According to PBE+D3, CsCu2Br3 (Cmcm) (+1% uniaxial strain along [010]) has a CBM effective mass of 0.33 m_0.

At the MACE-MPA-0 (machine-learned potential) level, HgSTeZn (R3m, no. 160) shows a C44 of 12.05 GPa, a Poisson's ratio (Voigt–Reuss–Hill average) of 0.355, a polycrystalline longitudinal elastic wave velocity vl of 2.926 km/s, a vt (polycrystal) of 1.389 km/s and a ΘD (elastic) of 152.7 K.

At the r2SCAN+rVV10 level, Mo2Co (Fm-3m) (at 1.5 GPa) shows a DOS within ~0.2 eV of EF of 1.174 states/eV per atom and a mean Fermi velocity ⟨vF⟩ of 3.545 10⁵ m/s.

At the GFN1-xTB (tight binding) level, Mo3NbSe8 (P-6m2, no. 187) shows a DOS within ~0.4 eV of EF of 0.281 states/eV per atom.

According to r2SCAN+rVV10, Sr2HfSnO6 (P4/mcc) (remark: doubtful: it includes the strain energy of another functional's geometry) has an E − E(I4/m ordering) of 4.949 meV atom⁻¹.

At the PET-MAD-S 1.6 (machine-learned potential) level, Br2CsISn (Amm2, no. 38) shows a cell volume per atom of 42.2 Å³ per atom.

At the PBE+D3(BJ) level, PtReS3Se (P3m1, no. 156) shows a cell volume per atom of 18.2 Å³ per atom.

According to PBEsol, Ag3Cu5O4 (C2) has a heat of formation of -0.30 eV atom⁻¹.